Calculated properties

Compound & Symmetry & Case & Method & Remark & Result \\
\hline
Ga2MgTe4 & I-4 & CB electrons & r²SCAN+SOC & - & S at carrier concentration 1e+18 cm⁻³ and T = 300 K -449 μV/K; S at carrier concentration 1e+19 cm⁻³ and T = 300 K -259 μV/K; S at carrier concentration 1e+20 cm⁻³ and T = 300 K -111 μV/K; S at carrier concentration 1e+21 cm⁻³ and T = 300 K -48 μV/K \\
ZnAg2SiO4 & Pc & - & r²SCAN+SOC & The undoped crystal's own electrons and holes change the coefficient by 10 μV/K or more up to 10¹⁹ per cm³ at 900 K, and the second set's often at heavier doping and lower temperature too. Those values, of which some even have their sign reversed, hang on the gap, and on giving electrons and holes the same relaxation time. r2SCAN usually makes a gap too narrow. HSE06 gives these bands a gap of 2.18 eV; The holes are so heavy that they may hop rather than move in bands, which the calculation assumes & undoped electrical conductivity over relaxation time along the best-conducting direction at 600 K 0.0012 ×10¹⁸ per Ω m s; undoped electrical conductivity over relaxation time along the best-conducting direction at 900 K 0.051 ×10¹⁸ per Ω m s; undoped σ/τ along the second-best conducting axis at 600 K 0.00098 ×10¹⁸ per Ω m s; undoped σ/τ along the second-best conducting axis at 900 K 0.043 ×10¹⁸ per Ω m s; intrinsic conductivity per relaxation time σ/τ at 600 K along the least conductive axis 0.00083 ×10¹⁸ per Ω m s; intrinsic conductivity per relaxation time σ/τ at 900 K along the least conductive axis 0.036 ×10¹⁸ per Ω m s \\